Task: estimate the LDA result for CoRh3Pt2Al8 in Cm (remark: doubtful: it includes the strain energy of another functional's geometry).
Answer: energy of mixing ΔE_mix (reference states: Co2PtAl4 and Rh2PtAl4, both in space group R-3m) 4.303 meV per atom

Q: What does TM give for CoRhPtAl4 in No. 12 (remark: doubtful: it includes the strain energy of another functional's geometry)?
A: The energy of mixing ΔE_mix (reference states: Co2PtAl4 and Rh2PtAl4, both in space group R-3m) is 6.494 meV per atom.